Simulation summary

We ran LDA on SiSn (P-3m1) and found that its average vF is 4.757 10⁵ m/s.
When ZrVN2 (P-6m2) is calculated with GGA-PBE (remark: doubtful), the average vF is 2.954 10⁵ m/s.
When PtAu (P-6m2, no. 187) (ε_biax = +2.25% in the (0001) plane, all other strains zero) is calculated with r²SCAN, the average vF is 7.382 10⁵ m/s, the ΔE vs. the undeformed cell is 23.10 meV atom⁻¹ and the avg. in-plane stress (+ = tension) is 9.429 GPa.
We ran GGA-PBEsol on cubic niobium nitride (remark: doubtful) and found that its average vF is 8.449 10⁵ m/s.
We ran GGA-PBE on HfTiN2 (P-6m2, no. 187) (remark: doubtful) and found that its average vF is 3.972 10⁵ m/s.
We ran GGA-PBEsol on SnAg2Cd (Fm-3m, no. 225) (P = 12 GPa) (remark: doubtful) and found that its average vF is 10.27 10⁵ m/s.
We ran PBEsol+SOC on fcc silver and found that its average vF is 13.83 10⁵ m/s.
When Li2InCd (Fm-3m, no. 225) (P = 2 GPa) is calculated with WC (remark: doubtful), the average vF is 12.59 10⁵ m/s.